revPBE gives RuCoNiSi6 in Imm2 a D(E) averaged from about 0.2 eV below to about 0.2 eV above E$_F$ of 0.328 states/eV per atom.
PBEsol predicts that CoAl in P213 (+3.6% biaxial strain in the (111) plane) has a D(E) averaged from about 0.2 eV below to about 0.2 eV above E$_F$ of 0.895 states/eV per atom, an energy difference ΔE with respect to the unstrained lattice of 26.77 meV atom⁻¹ and a half-trace of the in-plane stress tensor (compression negative) of 9.503 GPa.